Simulation summary

rutile (titania), (100) facet, d_slab = 11.5 Å
functional: DFT-PBEsol
mean distance to the nearest neighbour: 1.876 Å
distance between the film's outermost nuclei: 11.10 Å
shortest distance between two atoms: 1.838 Å

monoclinic TiSn2Se6 (space group C2/m), atomically thin sheet, 2-layer stack
functional: PBE+D3(BJ)
mean distance to the nearest neighbour: 2.631 Å
height between the outermost atoms: 9.354 Å
mean spacing of the layers: 5.989 Å

α-titanium tribromide, atomically thin sheet, 2-layer stack
functional: PBE+D3(BJ)
mean distance to the nearest neighbour: 2.571 Å
height between the outermost atoms: 9.242 Å
mean spacing of the layers: 6.218 Å

tetragonal Mn2SeTe (space group P4mm), atomically thin sheet, 3-layer stack
functional: rev-vdW-DF2
mean distance to the nearest neighbour: 2.423 Å
height between the outermost atoms: 15.54 Å
mean spacing of the layers: 6.102 Å

monoclinic arsenic selenide (space group P21/c), atomically thin sheet, 2-layer stack
functional: PBE+D3(BJ)
mean distance to the nearest neighbour: 2.425 Å
height between the outermost atoms: 8.049 Å
mean spacing of the layers: 4.885 Å

orthorhombic MnCoB2 (space group Pmn21), (100) facet, d_slab = 6.0 Å
functional: DFT-PBEsol
mean distance to the nearest neighbour: 1.920 Å
distance between the film's outermost nuclei: 4.601 Å
shortest distance between two atoms: 1.772 Å

orthorhombic TiVO4 (space group Cmmm), (100) facet, d_slab = 12.9 Å
functional: DFT-PBEsol
mean distance to the nearest neighbour: 1.834 Å
distance between the film's outermost nuclei: 12.56 Å
shortest distance between two atoms: 1.738 Å

NiAs-type titanium(II) sulfide, (10-10) facet, d_slab = 11.1 Å
functional: DFT-PBEsol
mean distance to the nearest neighbour: 2.395 Å
distance between the film's outermost nuclei: 10.29 Å
shortest distance between two atoms: 2.321 Å

triclinic Fe2SbAsS2 (space group P-1), (010) facet, d_slab = 10.8 Å
functional: DFT-PBEsol
remark: doubtful
mean distance to the nearest neighbour: 2.221 Å
distance between the film's outermost nuclei: 9.243 Å
shortest distance between two atoms: 2.113 Å

TiPtSi2 (space group Pmn21), (010) surface, 11.2 Å film
functional: DFT-PBEsol
mean distance to the nearest neighbour: 2.497 Å
distance between the film's outermost nuclei: 9.752 Å
shortest distance between two atoms: 2.407 Å

orthorhombic SnGeO4 (space group Cmmm), (100) facet, d_slab = 6.5 Å
functional: DFT-PBEsol
mean distance to the nearest neighbour: 1.894 Å
distance between the film's outermost nuclei: 6.320 Å
shortest distance between two atoms: 1.778 Å

monoclinic WMoGe2Si2 (space group C2/m), (100) facet, d_slab = 4.0 Å
functional: DFT-PBE
mean distance to the nearest neighbour: 2.546 Å
distance between the film's outermost nuclei: 3.196 Å
shortest distance between two atoms: 2.522 Å

rhombohedral ScAlN2 (space group R3m), (11-20) facet, d_slab = 9.7 Å
functional: DFT (LDA)
mean distance to the nearest neighbour: 1.899 Å
distance between the film's outermost nuclei: 8.361 Å
shortest distance between two atoms: 1.805 Å

monoclinic Si2GeN4 (space group P21/m), (010) facet, d_slab = 7.4 Å
functional: DFT (LDA)
mean distance to the nearest neighbour: 1.696 Å
distance between the film's outermost nuclei: 6.463 Å
shortest distance between two atoms: 1.599 Å

Ge4TeSe3, atomically thin sheet
functional: DFT-PBE
mean distance to the nearest neighbour: 2.576 Å
height between the outermost atoms: 2.866 Å
lattice constant a: 8.093 Å
lattice constant b: 8.631 Å
mean distance from Se to its 3 nearest neighbours: 2.622 Å
mean distance from Te to its 3 nearest neighbours: 2.820 Å

tetragonal HgTeWO6 (space group P-421m), (100) facet, d_slab = 10.6 Å
functional: DFT-PBE
mean distance to the nearest neighbour: 1.890 Å
distance between the film's outermost nuclei: 10.17 Å
shortest distance between two atoms: 1.737 Å